According to HSEsol, the (010) surface of HfTiSe4 [Pc] (19.4 Å film) has a VBM depth below vacuum of 6.17 eV.

At the PBE level, O4 Si1 Sn1 [No. 3] shows an effective mass of electrons of 0.57 m₀.

At the optB86b-vdW level, C1 Nb1 Ti1 [No. 156] shows a density of states N(E) averaged over approximately EF ± 0.4 eV of 0.780 states/eV per atom.

According to PET-OMAD-S (machine-learned potential), Ag4 Cu1 Mg3 [No. 21] has a polycrystalline transverse sound velocity of 1.995 km/s and a Debye characteristic temperature from elastic data of 261.5 K.

According to PBEsol, a Sb substitutional on Te (site 2 of 2) in Cd2 S3 Te2 Zn3 [No. 160] (site fraction 1/8) has a ΔE_sub of 1.31 eV.

At the PBE+D3(BJ) level, a sheet of In2SeS [R3m] (2 layers) shows a cleavage energy Ecl of 0.31 J/m².

According to PBEsol, Te8 W1 Zr1 [No. 89] has an atomic volume of 28.9 Å3/atom.

According to PBEsol, the (101) surface plane of Ni2 S2 Tl1 [No. 139] (film 7.1 angstroms in thickness) has a surface energy per unit area of 0.50 J/m².

According to PBEsol, O6 Pb1 Sb2 [No. 162] has a K0 of 102 GPa.

According to PBEsol, GaPN2O [Cm] has an average bond length from Ga to its 4 closest atoms of 1.887 angstrom.

At the PBE level, Al3 In1 O6 [No. 7] shows an atomic volume of 9.5 Å3/atom.

According to PET-OMat-S+D3(BJ) (machine-learned potential), Al substituting for Si in orthorhombic SiS2 [Ibam] (1 in 16) has a ΔE_sub of -0.17 eV.

According to PBEsol, K2ZrF6 [C2/c] (remark: doubtful) has a formation energy per atom of -3.43 eV/atom.

According to rVV10, a N substitutional on S (site 4 of 6) in Mo1 S6 Ta1 W1 [No. 156] (site fraction 1/24) has a density of states N(E) averaged over approximately EF ± 0.4 eV of 0.283 states/eV per atom.

According to PBE, a Cd substitutional on Al in Al1 C2 Ge1 Ti4 [No. 187] (ε_biaxial = -1.2%, strain plane (0001) in the ordered-cell basis, doping level 1/4) has a ΔE_sub of 0.89 eV.

At the PBEsol level, As3 Br3 Ca2 Si2 [No. 8] shows an atomic volume of 26.8 Å3/atom.

According to r²SCAN, the (010) surface of Zn2SnO4 [Pbam] (4.9 Å film) has a CBM depth below vacuum of 4.08 eV. Experiment gives Zn2SnO4 (Fd-3m) an electron affinity of 4.33 eV.

At the LDA level, the (11-20) surface plane of wurtzite ZnTe [No. 186] (film 4.4 angstroms in thickness) shows a VBM depth below vacuum of 5.81 eV. Measurements on ZnTe (phase not stated) find an ionisation energy of 5.76 eV (photothreshold).

According to LAK, a neutral Cd vacancy (site 5 of 6) in Cd6S3Se2Te [Cm] (36-atom cell, from the pure elements) (remark: doubtful: it includes the strain energy of another functional's geometry) has an energy of formation of 3.35 eV.

At the PBE level, the (11-20) surface plane of Lu1 Ni3 Sb3 Y2 [No. 156] (film 6.7 angstroms in thickness) shows a surface energy per unit area of 1.26 J/m².

At the PBE level, the (11-20) surface of Pt2Si3 [P63/mmc] (3.9 Å film) (remark: doubtful) shows a density of states N(E) averaged over approximately EF ± 0.2 eV of 0.359 states/eV per atom.

At the r²SCAN level, Zn3Cd5S4Se2Te2 [Cm] shows an average bond length from Cd to its 4 closest atoms of 2.640 angstrom and an average bond length from Zn to its 4 closest atoms of 2.475 angstrom.

According to PET-OMAD-S (machine-learned potential), the (110) surface plane of CsCl-type LaHg (film 16.6 angstroms in thickness) has a surface energy per unit area of 0.64 J/m².

At the PBE+D3 level, a neutral Mg vacancy defect (site 2 of 4) in Mg6 O5 S1 [No. 10] (24-atom host supercell, chemical potentials taken from the elemental phases) (remark: doubtful: it includes the strain energy of another functional's geometry) shows an energy of formation of 6.01 eV.

At the LDA level, the (11-20) surface plane of B4 ZnO (film 9.9 angstroms in thickness) shows a calculated bandgap of 1.20 eV. Experimentally, bulk ZnO (wurtzite, P63mc) has a band gap of 3.4 eV (300 K).

According to PBEsol, the (010) surface plane of Pt1 Se1 Te1 [No. 8] (film 5.9 angstroms in thickness) has a calculated bandgap of 0.00 eV.

According to PBEsol, a Te substitutional on Br in cubic Cs2AgSbBr6 (site fraction 1/18) has a ⟨dNN⟩ (dopant site, 2-fold coordination) of 2.746 angstrom.

According to LDA, the (11-20) surface plane of ilmenite-type ZnGeO3 [No. 148] (film 7.5 angstroms in thickness) has a CBM depth below vacuum of 5.65 eV.

According to PBE, the (001) surface plane of orthorhombic PtSi (film 9.0 angstroms in thickness) has a density of states N(E) averaged over approximately EF ± 0.2 eV of 0.396 states/eV per atom.

At the r²SCAN level, NaLiCO3 [C2/m] (remark: doubtful) shows a reciprocal of the direction-averaged inverse hole effective mass of 2.540 m₀.

At the PBE level, a neutral O vacancy defect in Cu1 La1 O1 Te1 [No. 129] (simulation box of 32 atoms) shows an average nearest-neighbor outward relaxation at the defect site of 0.081 angstrom and a maximum atomic displacement in the host lattice of 0.082 angstrom.

According to PW91, the (001) surface plane of tetragonal WSi2 (film 11.8 angstroms in thickness) (remark: doubtful: it includes the strain energy of another functional's geometry) has a surface energy per unit area of 2.42 J/m².